LAK on r2SCAN geometries gives an O atom (bonded to 2 In, 1 Ga and 1 Zn; 3.75 Å from the defect) at an O vacancy (charge +2; the missing O was bonded to 1 Ga and 3 Zn; nearest metals Zn at 2.1 Å, Zn at 2.6 Å, Zn at 2.7 Å, Ga at 2.9 Å and In at 3.5 Å) in a-InGaZnO4 (remark: such values missed their lab check; a learned potential made the glass) a ¹⁷O quadrupolar coupling constant C_Q of 2.88 MHz.